DFT results

With scalar-relativistic r2SCAN, we obtain for a pair of neutral N and Tc atoms in vacuum (μ < 0 if Tc is δ−, lowest-energy electronic solution found) a dipole moment with the atoms 1 Å apart of -2.01 D, a dipole moment with the atoms 1.1 Å apart of -1.20 D, a dipole moment with the atoms 1.2 Å apart of -0.35 D, a dipole moment with the atoms 1.3 Å apart of 0.48 D and a dipole moment with the atoms 1.4 Å apart of 1.23 D. Calculations on gaseous Sb(SiH3)3 (name: tris(silyl)antimony) with ωB97M-V without VV10//ωB97X-D3(BJ) yield a permanent electric dipole moment of 0.16 D. With PBE0-D3(BJ), we obtain for gaseous NbO(OH)3 a permanent electric dipole moment of 0.50 D, an ε_HOMO of -9.36 eV, a calculated E_LUMO − E_HOMO of 8.53 eV, a vibrational zero-point energy of 111.8 kJ/mol, a molar entropy under standard conditions of pressure, 298 K of 344 J/(mol K) and a strongest infrared absorption peak, harmonic wavenumber of 3938 1/cm. Calculations on gaseous [CdF2]2 with PBE0-D3(BJ) yield a permanent electric dipole moment of 0.01 D, an ε_HOMO of -9.86 eV, a calculated E_LUMO − E_HOMO of 6.91 eV, a vibrational zero-point energy of 19.2 kJ/mol, a molar entropy under standard conditions of pressure, 298 K of 396 J/(mol K) and a strongest infrared absorption peak, harmonic wavenumber of 577 1/cm. With scalar-relativistic r2SCAN, we obtain for a pair of neutral Fe and Cs atoms in vacuum (μ < 0 if Cs is δ−, lowest-energy electronic solution found) a dipole moment with the atoms 0.7 Å apart of 0.04 D, a dipole moment with the atoms 0.8 Å apart of 1.10 D, a dipole moment with the atoms 0.9 Å apart of 1.74 D, a dipole moment with the atoms 1 Å apart of 1.60 D, a dipole moment with the atoms 1.1 Å apart of 0.58 D and a dipole moment with the atoms 1.2 Å apart of -0.36 D. With scalar-relativistic r2SCAN, we obtain for an isolated pair of neutral Ar and Pd atoms (lowest electronic state found, positive if the Pd end is positive) a dipole moment with the atoms 1.2 Å apart of 1.96 D, a dipole moment with the atoms 1.3 Å apart of 1.92 D, a dipole moment with the atoms 1.4 Å apart of 1.76 D, a dipole moment with the atoms 1.5 Å apart of 1.51 D, a dipole moment with the atoms 1.6 Å apart of 1.23 D and a dipole moment with the atoms 1.8 Å apart of 0.66 D. With scalar-relativistic r2SCAN, we obtain for a pair of neutral Hf and Pb atoms in vacuum (μ < 0 if Pb is δ−, lowest-energy electronic solution found) a dipole moment with the atoms 1.6 Å apart of -2.60 D, a dipole moment with the atoms 1.8 Å apart of -1.60 D, a dipole moment with the atoms 2 Å apart of -1.40 D, a dipole moment with the atoms 2.2 Å apart of -1.92 D and a dipole moment with the atoms 2.4 Å apart of -2.36 D. With scalar-relativistic r2SCAN, we obtain for a pair of neutral Si and Cd atoms in vacuum (μ < 0 if Cd is δ−, lowest-energy electronic solution found) a dipole moment with the atoms 1.8 Å apart of 1.69 D, a dipole moment with the atoms 2 Å apart of 2.11 D, a dipole moment with the atoms 2.2 Å apart of 2.38 D and a dipole moment with the atoms 2.4 Å apart of 2.52 D.